DFT results

BeZnHg3Te5 (space group Pm) was studied in r2SCAN meta-GGA, where its volume equals 31.4 Å³ per atom. Within r2SCAN+D3(BJ)-ATM, HfTi2GeO8 (space group Immm) is found to have a volume of 10.6 Å³ per atom. Ni3Pt3Al2 (space group Fmmm) was studied in DFT (PBEsol), where its volume equals 12.8 Å³ per atom. Within PET-OMat-S (machine-learned potential), La3Y3PSb5 (space group P1) is found to have a volume of 31.1 Å³ per atom.